Computed values

## Sn<sub>2</sub>Ge<sub>7</sub>C<sub>3</sub> [No. 8], neutral Ge monovacancy (site 2 of 7), 48-atom cell, from the pure elements
DFT-PBEsol results
remark: doubtful: it relaxed to a cell whose proportions differ from the given one's by over 8%
defect formation energy: 1.70 eV

## barium aluminum silicide Ba<sub>5</sub>Al<sub>5</sub>Si [No. 187], neutral Ba monovacancy (16-fold site), 44-atom cell, from the pure elements
DFT-PBEsol results
remark: doubtful
defect formation energy: 1.65 eV

## intermetallic YPdSn [No. 157], neutral Sn monovacancy, 27-atom cell, from the pure elements
DFT-r2SCAN results
defect formation energy: 2.46 eV

## scandium cobalt phosphide ScCoP [No. 157], neutral P monovacancy (next to 6 Co and 3 Sc), 27-atom cell, from the pure elements
WC results
remark: doubtful: it includes the strain energy of another functional's geometry
defect formation energy: 3.38 eV

## intermetallic Pt<sub>2</sub>CuAl [No. 139], neutral Cu monovacancy, 32-atom cell, from the pure elements
DFT-HSE06 results
remark: doubtful: it includes the strain energy of another functional's geometry
defect formation energy: 0.92 eV

## calcium rhodium boride CaRh<sub>2</sub>B<sub>2</sub> [No. 70], neutral antisite Ca on the Rh sublattice, 30-atom cell, from the pure elements
DFT-r2SCAN results
defect formation energy: 4.68 eV

## Sr3Ir4Sn4 [I-42m], neutral Ir-on-Sn antisite, 33-atom cell, from the pure elements
DFT-PBEsol results
defect formation energy: 1.56 eV

## HgGa<sub>2</sub>S<sub>2</sub>Se<sub>2</sub> [No. 5], neutral Ga monovacancy (site 2 of 2), 35-atom cell, from the pure elements
DFT-r2SCAN results
defect formation energy: 3.92 eV

## barium strontium iron oxide BaSrFeO<sub>4</sub> [No. 63], neutral Sr monovacancy, 28-atom cell, from the pure elements
DFT-HSE06 results
remark: doubtful: it includes the strain energy of another functional's geometry
defect formation energy: 7.66 eV

## ZrTiGe<sub>4</sub>O<sub>12</sub> [No. 5], neutral Ge monovacancy (site 1 of 2), 36-atom cell, from the pure elements
PET-OMat-S (machine-learned potential) results
defect formation energy: 9.27 eV

## TaNbMoP3 [Cm], neutral Mo-on-Ta antisite, 36-atom cell, from the pure elements
DFT-PBEsol results
defect formation energy: 0.56 eV

## NiPo [P63/mmc], neutral Po vacancy, 32-atom cell, Ni-rich
r²SCAN-L results
remark: doubtful: it includes the strain energy of another functional's geometry
defect formation energy: 1.51 eV